V<sub>3</sub>Ga<sub>2</sub>C (space group P4<sub>1</sub>32) was studied in r²SCAN, where its volume equals 12 Å³ per atom.
Within r²SCAN, InAlO<sub>3</sub> (space group P6<sub>3</sub>/mmc) is found to have a volume of 11 Å³ per atom.